[DFT (PBEsol)] Al diffusion along the Σ5 (310)[001] symmetric tilt grain boundary in bcc Mo (remark: the same calculation in r2SCAN missed its lab check): segregation energy, E_seg, with respect to the most stable bulk site in Mo (negative for attraction) = -0.09 eV